First-principles data

initially bare amorphous HfO<sub>2</sub> surface with O replaced by 2 F (7.5 per nm²), recoil ejection of HfF from the surface, centre-of-mass kick of 8.571 eV on HfF along the outward normal, anchored by 6 Hf-F bonds, Hf 1.82 Å under the highest atom, 1.19 nm² cell, 0 K, one trajectory, fragment defined as the kicked atoms plus attached ligands, excluding any that came off
functional: r2SCAN molecular dynamics
remark: may be off, as the trajectory didn't conserve energy well; a learned potential made the glass
peak binding force on the escaping fragment: 6.32 eV/Å
rise of the departing fragment at the greatest force: 1.05 angstrom